Simulation summary

Co3Ga2Al (P4/mmm, No. 123), (110) surface, t_film = 4.0 Å / r²SCAN+rVV10 (remark: doubtful: it includes the strain energy of another functional's geometry) / surface energy σ: 2.0 J m-2
NiCuAl2 (R3m, No. 160), (11-20) surface, t_film = 8.2 Å / DFT-PBEsol / surface energy σ: 1.4 J m-2